| Formula | Space group | Functional | Result | measured |
|---|---|---|---|---|
| ordered PbZr0.5Ti0.5O3 | P4mm | GGA-PBEsol | structural energy difference relative to the Amm2 form -7.65 meV atom⁻¹ | - |
| AlLaO3 | R-3 | SevenNet-0 (machine-learned potential) | enthalpy of formation -3.10 eV/atom | La2Al2O6 (R-3c): formation enthalpy = -3588 kJ/mol (298 K) |
| RhPt | R-3m | GGA-PBEsol | atomic volume 14.3 Å3/atom | - |
| Au10InBi | C2 | GGA-PBE | atomic volume 19.6 Å3/atom | - |